Simulation summary

[r²SCAN+U] FeLu4SbO10 (Pm): atomic volume = 13 Å³ per atom
[r²SCAN+U] Co2IrO4 (C2221): atomic volume = 11 Å³ per atom
[r²SCAN+rVV10] Ca15CrMn2Bi6N6 (P4/mmm): atomic volume = 22 Å³ per atom
[DFT-r2SCAN] MoAg2K8S8 (Cc): atomic volume = 33 Å³ per atom
[r²SCAN+rVV10] Bi2TlAsTe2 (P-3m1): atomic volume = 32 Å³ per atom
[DFT-r2SCAN] HfCuO3 (P21): atomic volume = 11 Å³ per atom
[r²SCAN+rVV10] AuSn2SiAs3 (P4/mmm): atomic volume = 23 Å³ per atom
[DFT-r2SCAN] GaV3Hf2 (P63/mmc): atomic volume = 17 Å³ per atom